Simulation summary

Formula	Symmetry	System	Theory	Remark	Result
Ru₃CoAgAl₅	#8	Ir at the Ru position (next to 1 Ag, 7 Al, 2 Co and 4 Ru), 1 of 9 replaced	HSE06	-	electronic density of states near the Fermi level (within about 0.4 eV) 0.218 states/eV per atom; spin polarization near EF 3.30 %; total spin magnetic moment of the cell 7.457 Bohr magnetons; highest spin moment of any atom 2.477 Bohr magnetons
Cu₃ScIn₂O₆	#12	-	PBEsol	doubtful	mean high-frequency relative permittivity 5.720; direction-averaged n(0) 2.392
Ta₃Mo	#225	-	EAM (force field)	-	volume per atom 17 Å³/atom
YB₂C	#55	S at the B position (next to 1 B and 2 C), 1 of 16 replaced	BEEF-vdW	-	electronic density of states near the Fermi level (within about 0.4 eV) 0.223 states/eV per atom
Sr₂MgPd₄Sb₃	#115	neutral Sb vacancy (5-fold site), supercell size: 30 atoms	r2SCAN	-	mean outward relaxation of the nearest neighbours around the defect 0.273 angstrom; largest atomic shift in the host crystal 0.384 angstrom
orthorhombic perovskite cadmium metastannate	-	vanadium at the Sn position, 1 of 8 replaced	r2SCAN	-	total spin magnetic moment of the cell 1 Bohr magnetons; highest spin moment of any atom 0.871 Bohr magnetons
TaV₅W₆	-	(001)-oriented film, approx. thickness: 13 Å, orientation: {110} (parent cubic basis)	PBEsol	-	workfunction 4.9 eV
Pb₃SnS₄	#166	(10-10)-oriented surface, 6.0 Å thick	r2SCAN	-	surface energy 0.4 J/m²
delta-manganese orthogermanate	-	(010)-oriented surface, 9.3 Å thick	HSE06	not the ground state	mean nearest-neighbour distance 1.936 angstrom; height difference between the highest and lowest nuclei in the film 7.884 angstrom; minimum atomic pair distance r_min 1.831 angstrom
Ca₂AlBiO₆	#14	(010)-oriented surface, 11.1 Å thick	r2SCAN+D3(BJ)-ATM	-	electron affinity (EA) 5.2 eV
M-yttrium tantalate	#15	Ge at the Ta position, 1 of 4 replaced	PBEsol	-	ΔE_sub 6.4 eV
Cr3WB4	Pc	-	r2SCAN	-	average bond length from Cr to its 7 closest atoms 2.219 angstrom; average bond length from W to its 7 closest atoms 2.257 angstrom
alpha-calcium fluoride	-	Nb at the Ca position, with 5% niobium	mTASK	doubtful: a missing or small moment may come from starting with too little spin, or none	total spin magnetic moment of the cell 1 Bohr magnetons; highest spin moment of any atom 0.810 Bohr magnetons
PtPd5	C2/m	(100) surface, 6.7 Å film	HSE06	-	workfunction 5.5 eV
SrMnSb₂	#129	(101)-oriented surface, 8.1 Å thick	r2SCAN	not the ground state; doubtful	workfunction 3.6 eV
MnAu₃	#194	-	SevenNet-l3i5 (machine-learned potential)	not the ground state	formation energy per atom 0.0 eV per atom
Ru₃Ir	#187	(11-20)-oriented surface, 8.1 Å thick	PBEsol	-	surface energy 3.9 J/m²
Li7VN4	P42/nmc	neutral Li vacancy (next to 4 Li, 4 N and 2 V), 48-atom cell	HSE06	doubtful: a missing or small moment may come from starting with too little spin, or none	computed largest energy gap near the Fermi level 3.502 eV; computed HOMO-LUMO energy gap ΔEHL 0.000 eV
InGaSeS	#46	-	LDA	doubtful: it includes the strain energy of another functional's geometry	mixing energy relative to InGaSe₂ and InGaS₂ in the I4/mcm structure 3.287 meV per atom
PdNi5	P-62m	-	MEAM (force field)	-	incompressibility 186 GPa
ZrIrPtZn	#119	(100)-oriented surface, 10.2 Å thick	r2SCAN	-	surface energy 2.2 J/m²
CrSnO₂	#166	N at the O position, 1 of 14 replaced	HSE06	doubtful	total spin magnetic moment of the cell 20.92 Bohr magnetons
YRhBi₂	#12	Au at the Rh position, 1 of 8 replaced	r2SCAN	doubtful: the cells may differ in a second way, such as a distortion that only some of them made, so their differences needn't come from the stated change	electronic density of states near the Fermi level (within about 0.4 eV) 0.499 states/eV per atom
Ca₃Zn₃Cd	#44	-	PET-MAD-S 1.6 (machine-learned potential)	-	volume per atom 25 Å³/atom